DFT results

Q: What does DFT-r2SCAN give for chromium solute at the Σ9 (114)[1-10] coincidence-site-lattice symmetric tilt boundary in bcc molybdenum (solute on the Mo site 1.3 Å away from the interface plane, boundary area of 0.84 nm² per solute atom) (remark: this method missed its lab check)?
A: The dopant or impurity segregation energy, bulk Mo substitutional site as zero (negative if trapped) is -0.20 eV.